Computed values

crystal & symmetry & system & functional & remark & result \\
\hline
tantalum monoarsenide & I41md & freestanding 0.59 nm thick membrane with (001) surface orientation, made, asymmetric slab of 4 atomic layers, ordered F adlayer (8.4 atoms/nm²) on the Ta-terminated top surface, 300 K, transport along the lower-conductivity in-plane <100> direction & r2SCAN & not checked against measurements & ballistic conductance per unit width for a Fermi level shift of -0.2 eV 3.48 G₀/nm; ballistic conductance per unit width for a Fermi level shift of -0.1 eV 3.33 G₀/nm; ballistic conductance per unit width for a Fermi level shift of +0.1 eV 2.78 G₀/nm; ballistic conductance per unit width for a Fermi level shift of +0.2 eV 2.78 G₀/nm \\
titanium disilicide & Fddd & freestanding 2.98 nm thick membrane with (001) surface orientation, made, a < b < c setting, 14 atomic layers thick, ordered F adlayer on the top surface at 5.1 atoms/nm², T = 300 K, transport along [100] & RPBE on rescaled r²SCAN geometries & not checked against measurements & ballistic conductance per unit width G/W 20.5 G₀/nm; Sharvin conductance per unit area 0.526 ×10¹⁵ S/m²; conductance per unit cross section relative to bulk in the ballistic limit 0.795; relative conductivity σ/σ_bulk (constant-τ approximation, same τ for both) 0.633; G_bal/G_bal,clean along the same crystal direction 0.964 \\
hafnium(III) nitride & Fm-3m & freestanding 0.9 nm thick membrane with (100) surface orientation, made, 4 atomic layers thick, [011] transport direction, T = 300 K & PBEsol on rescaled r²SCAN geometries & not checked against measurements & ballistic conductance per unit width for a Fermi level shift of -0.2 eV 11.0 G₀/nm; ballistic conductance per unit width for a Fermi level shift of -0.1 eV 12.2 G₀/nm; ballistic conductance per unit width for a Fermi level shift of +0.1 eV 13.5 G₀/nm; ballistic conductance per unit width for a Fermi level shift of +0.2 eV 14.4 G₀/nm \\
Ru2Al3 & I4/mmm & freestanding 0.36 nm thick membrane with (101) surface orientation, made, atomic layers: 6, termination: Al on both faces, as-cut spacing to next Al layer: 0.58 Å, temperature: 300 K, transport direction: [010] & PBEsol + non-self-consistent spin-orbit coupling on rescaled r²SCAN geometries & not checked against measurements; partly reconstructed from the ideal cut & ballistic conductance per unit width G/W 2.98 G₀/nm; Sharvin conductance per unit area 0.641 ×10¹⁵ S/m²; conductance per unit cross section relative to bulk in the ballistic limit 1.30; relative conductivity σ/σ_bulk (constant-τ approximation, same τ for both) 0.871 \\
metallic silver & Fm-3m & freestanding 0.71 nm thick membrane with (111) surface orientation, made, thickness: 3 atomic layers, top-side adsorbate: ordered Cl at 6.9 atoms/nm², temperature: 300 K, transport direction: [10-1] & PBEsol on rescaled r²SCAN geometries & not checked against measurements; the adsorbed atoms are so close that they probably repel and overlap & ballistic conductance per unit width G/W 5.96 G₀/nm; Sharvin conductance per unit area 0.658 ×10¹⁵ S/m²; conductance per unit cross section relative to bulk in the ballistic limit 0.711; relative conductivity σ/σ_bulk (constant-τ approximation, same τ for both) 0.442; G_bal/G_bal,clean along the same crystal direction 0.667 \\
Ni2Al3 & P-3m1 & freestanding 2.84 nm thick membrane with (10-10) surface orientation, made, 25 atomic layers thick, Al-terminated top and bottom, current in the [0001] direction at 300 K & PBEsol on rescaled r²SCAN geometries & not checked against measurements & ballistic conductance per unit width for a Fermi level shift of -0.2 eV 14.9 G₀/nm; ballistic conductance per unit width for a Fermi level shift of -0.1 eV 13.6 G₀/nm; ballistic conductance per unit width for a Fermi level shift of +0.1 eV 13.6 G₀/nm; ballistic conductance per unit width for a Fermi level shift of +0.2 eV 14.5 G₀/nm \\
hafnium disilicide & Cmcm & freestanding 2.43 nm thick membrane with (010) surface orientation, made, 16-atomic-layer slab, both surfaces Si-terminated, unrelaxed spacing of 2.10 Å to the subsurface Hf layer, T = 300 K, transport along [100] & PBEsol + non-self-consistent spin-orbit coupling on rescaled r²SCAN geometries & not checked against measurements & ballistic conductance per unit width for a Fermi level shift of -0.2 eV 13.9 G₀/nm; ballistic conductance per unit width for a Fermi level shift of -0.1 eV 13.1 G₀/nm; ballistic conductance per unit width for a Fermi level shift of +0.1 eV 11.3 G₀/nm; ballistic conductance per unit width for a Fermi level shift of +0.2 eV 12.2 G₀/nm \\
TaN & Fm-3m & free-standing 1.1 nm thick (100) film, 5 atomic layers, 300 K, current along [001] & r2SCAN & not checked against measurements & ballistic conductance per unit width G/W 14.5 G₀/nm; Sharvin conductance per unit area 1.02 ×10¹⁵ S/m²; conductance per unit cross section relative to bulk in the ballistic limit 0.688; relative conductivity σ/σ_bulk (constant-τ approximation, same τ for both) 0.489 \\
iridium monosilicide & Pnma & freestanding 1.94 nm thick membrane with (100) surface orientation, made, 21-atomic-layer slab, both surfaces Si-terminated, unrelaxed spacing of 1.00 Å to the subsurface Ir layer, T = 300 K, transport along [010] & PBEsol on rescaled r²SCAN geometries & not checked against measurements & ballistic conductance per unit width G/W 15.8 G₀/nm; Sharvin conductance per unit area 0.631 ×10¹⁵ S/m²; conductance per unit cross section relative to bulk in the ballistic limit 0.911; relative conductivity σ/σ_bulk (constant-τ approximation, same τ for both) 0.764 \\
copper dialuminide & I4/mcm & freestanding 0.75 nm thick membrane with (101) surface orientation, made, 12-atomic-layer slab, both surfaces Al-terminated, unrelaxed spacing of 0.34 Å to the subsurface Cu layer, ordered F adlayer (4.3 atoms/nm²) on the top surface, T = 300 K, transport along [1-1-1] & r2SCAN & not checked against measurements & ballistic conductance per unit width G/W 5.75 G₀/nm; Sharvin conductance per unit area 0.595 ×10¹⁵ S/m²; conductance per unit cross section relative to bulk in the ballistic limit 0.623; relative conductivity σ/σ_bulk (constant-τ approximation, same τ for both) 0.302; G_bal/G_bal,clean along the same crystal direction 0.923 \\
RuSi & Pm-3m & free-standing 1.86 nm thick (110) film, 9 atomic layers, 300 K, current along [001] & PBEsol on rescaled r²SCAN geometries & not checked against measurements & ballistic conductance per unit width for a Fermi level shift of -0.2 eV 16.2 G₀/nm; ballistic conductance per unit width for a Fermi level shift of -0.1 eV 16.4 G₀/nm; ballistic conductance per unit width for a Fermi level shift of +0.1 eV 15.5 G₀/nm; ballistic conductance per unit width for a Fermi level shift of +0.2 eV 14.4 G₀/nm \\
osmium monosilicide & Pm-3m & freestanding 1.87 nm thick membrane with (110) surface orientation, made, 9 atomic layers thick, [001] transport direction, T = 300 K & PBEsol + non-self-consistent spin-orbit coupling on rescaled r²SCAN geometries & not checked against measurements & ballistic conductance per unit width for a Fermi level shift of -0.2 eV 16.7 G₀/nm; ballistic conductance per unit width for a Fermi level shift of -0.1 eV 15.9 G₀/nm; ballistic conductance per unit width for a Fermi level shift of +0.1 eV 12.1 G₀/nm; ballistic conductance per unit width for a Fermi level shift of +0.2 eV 12.0 G₀/nm \\
dipalladium silicide & P-62m & freestanding 0.9 nm thick membrane with (0001) surface orientation, made, 5 atomic planes, Pd/Si termination top and bottom, bulk-truncated distance to the next Pd/Si layer 1.75 Å, 300 K, I ∥ [11-20] & PBEsol + non-self-consistent spin-orbit coupling on rescaled r²SCAN geometries & not checked against measurements & ballistic conductance per unit width for a Fermi level shift of +0.2 eV 4.94 G₀/nm \\
gold & Fm-3m & freestanding 1.19 nm thick membrane with (111) surface orientation, made, thickness: 5 atomic layers, top-side adsorbate: ordered O at 6.8 atoms/nm², temperature: 300 K, transport direction: [1-21] & PBEsol + non-self-consistent spin-orbit coupling on rescaled r²SCAN geometries & not checked against measurements; partly reconstructed from the ideal cut & ballistic conductance per unit width G/W 9.64 G₀/nm; Sharvin conductance per unit area 0.634 ×10¹⁵ S/m²; conductance per unit cross section relative to bulk in the ballistic limit 0.717; relative conductivity σ/σ_bulk (constant-τ approximation, same τ for both) 0.558; G_bal/G_bal,clean along the same crystal direction 0.722 \\
nickel & Fm-3m & freestanding 0.4 nm thick membrane with (111) surface orientation, made, 2 atomic layers thick, [1-21] transport direction, T = 300 K & PBEsol & not checked against measurements & ballistic conductance per unit width G/W 8.39 G₀/nm; Sharvin conductance per unit area 1.63 ×10¹⁵ S/m²; conductance per unit cross section relative to bulk in the ballistic limit 0.857; relative conductivity σ/σ_bulk (constant-τ approximation, same τ for both) 0.962; percentage of ballistic conductance carried by majority-spin electrons 33 % \\
Ta2Si & I4/mcm & free-standing 1.17 nm thick (101) film, 18 atomic layers, both faces Ta-terminated and cut 0.34 Å above the next Si layer, 300 K, current along [010] & RPBE on rescaled r²SCAN geometries & not checked against measurements & ballistic conductance per unit width G/W 4.57 G₀/nm; Sharvin conductance per unit area 0.299 ×10¹⁵ S/m²; conductance per unit cross section relative to bulk in the ballistic limit 0.747; relative conductivity σ/σ_bulk (constant-τ approximation, same τ for both) 0.353 \\
WC & P-6m2 & free-standing 0.71 nm thick (0001) film, 5 atomic layers, both faces W-terminated, with 6.8 O atoms/nm² adsorbed in an ordered layer on the top face, 300 K, current along [1-100] & PBEsol on rescaled r²SCAN geometries & not checked against measurements & ballistic conductance per unit width G/W 4.59 G₀/nm; Sharvin conductance per unit area 0.503 ×10¹⁵ S/m²; conductance per unit cross section relative to bulk in the ballistic limit 1.66; relative conductivity σ/σ_bulk (constant-τ approximation, same τ for both) 1.52; G_bal/G_bal,clean along the same crystal direction 0.804 \\
gold dialuminide & Fm-3m & freestanding 1.49 nm thick membrane with (110) surface orientation, made, 7 atomic layers thick, [001] transport direction, T = 300 K & PBEsol + non-self-consistent spin-orbit coupling on rescaled r²SCAN geometries & not checked against measurements & ballistic conductance per unit width for a Fermi level shift of -0.2 eV 11.0 G₀/nm; ballistic conductance per unit width for a Fermi level shift of -0.1 eV 10.8 G₀/nm; ballistic conductance per unit width for a Fermi level shift of +0.1 eV 9.17 G₀/nm; ballistic conductance per unit width for a Fermi level shift of +0.2 eV 8.24 G₀/nm \\
Al3Hf & I4/mmm & free-standing 1.41 nm thick (112) film, D022 structure, 6 atomic layers, 300 K, current along [1-10] & RPBE on rescaled r²SCAN geometries & not checked against measurements & ballistic conductance per unit width G/W 6.24 G₀/nm; Sharvin conductance per unit area 0.338 ×10¹⁵ S/m²; conductance per unit cross section relative to bulk in the ballistic limit 0.745; relative conductivity σ/σ_bulk (constant-τ approximation, same τ for both) 0.354 \\
niobium monophosphide & I41md & freestanding 0.67 nm thick membrane with (100) surface orientation, made, thickness: 4 atomic layers, top-side adsorbate: ordered Cl at 2.6 atoms/nm², temperature: 300 K, transport direction: [010] & PBEsol + non-self-consistent spin-orbit coupling on rescaled r²SCAN geometries & not checked against measurements & ballistic conductance per unit width G/W 3.46 G₀/nm; Sharvin conductance per unit area 0.404 ×10¹⁵ S/m²; conductance per unit cross section relative to bulk in the ballistic limit 6.94; relative conductivity σ/σ_bulk (constant-τ approximation, same τ for both) 3.77; G_bal/G_bal,clean along the same crystal direction 0.852 \\
ZrSi2 & Cmcm & free-standing 3.96 nm thick (010) film, 26 atomic layers, both faces Si-terminated and cut 2.14 Å above the next Zr layer, 300 K, current along [100] & PBEsol + non-self-consistent spin-orbit coupling on rescaled r²SCAN geometries & not checked against measurements & ballistic conductance per unit width for a Fermi level shift of -0.2 eV 17.1 G₀/nm; ballistic conductance per unit width for a Fermi level shift of -0.1 eV 16.6 G₀/nm; ballistic conductance per unit width for a Fermi level shift of +0.1 eV 17.8 G₀/nm; ballistic conductance per unit width for a Fermi level shift of +0.2 eV 19.4 G₀/nm \\
OsAl & Pm-3m & free-standing 0.21 nm thick (110) film, 1 atomic layer, 300 K, current along [1-10] & PBEsol on rescaled r²SCAN geometries & not checked against measurements; the relaxation wasn't fully converged & ballistic conductance per unit width G/W 5.08 G₀/nm; Sharvin conductance per unit area 1.86 ×10¹⁵ S/m²; conductance per unit cross section relative to bulk in the ballistic limit 1.36; relative conductivity σ/σ_bulk (constant-τ approximation, same τ for both) 1.49; percentage of ballistic conductance carried by majority-spin electrons 41 % \\
Cu2Al3 & P-3m1 & freestanding 0.78 nm thick membrane with (10-10) surface orientation, made, 7 atomic layers thick, Al-terminated top and bottom, current in the [1-210] direction at 300 K & PBEsol on rescaled r²SCAN geometries & not checked against measurements & ballistic conductance per unit width G/W 9.37 G₀/nm; Sharvin conductance per unit area 0.930 ×10¹⁵ S/m²; conductance per unit cross section relative to bulk in the ballistic limit 1.60; relative conductivity σ/σ_bulk (constant-τ approximation, same τ for both) 1.47 \\
ditungsten nitride & I41/amd & freestanding 0.38 nm thick membrane with (101) surface orientation, made, 6-atomic-layer slab, W-terminated on both sides, each cut 0.94 Å above the next N/W layer, transport along [010] at 300 K & r2SCAN & not checked against measurements & ballistic conductance per unit width for a Fermi level shift of -0.2 eV 3.03 G₀/nm; ballistic conductance per unit width for a Fermi level shift of -0.1 eV 2.83 G₀/nm; ballistic conductance per unit width for a Fermi level shift of +0.1 eV 3.19 G₀/nm; ballistic conductance per unit width for a Fermi level shift of +0.2 eV 3.26 G₀/nm \\
wolfram & Im-3m & freestanding 1.12 nm thick membrane with (110) surface orientation, made, thickness: 5 atomic layers, top-side adsorbate: ordered H at 7 atoms/nm², temperature: 300 K, transport direction: [1-1-1] & PBEsol + non-self-consistent spin-orbit coupling on rescaled r²SCAN geometries & not checked against measurements & ballistic conductance per unit width for a Fermi level shift of -0.2 eV 12.6 G₀/nm; ballistic conductance per unit width for a Fermi level shift of -0.1 eV 13.0 G₀/nm; ballistic conductance per unit width for a Fermi level shift of +0.1 eV 14.9 G₀/nm; ballistic conductance per unit width for a Fermi level shift of +0.2 eV 15.3 G₀/nm \\
RhAl & Pm-3m & free-standing 0.43 nm thick (111) film, 5 atomic layers, both faces Al-terminated, 300 K, current along [1-21] & r2SCAN & not checked against measurements & ballistic conductance per unit width for a Fermi level shift of -0.2 eV 6.17 G₀/nm; ballistic conductance per unit width for a Fermi level shift of -0.1 eV 4.39 G₀/nm; ballistic conductance per unit width for a Fermi level shift of +0.1 eV 3.97 G₀/nm; ballistic conductance per unit width for a Fermi level shift of +0.2 eV 3.30 G₀/nm \\